DFT results

## orthorhombic Sr2Pt2Cd (100) in #71, 4.5 Å thin film
DFT (LDA) results
remark: doubtful: it includes the strain energy of another functional's geometry
E_surf: 0.9 J m-2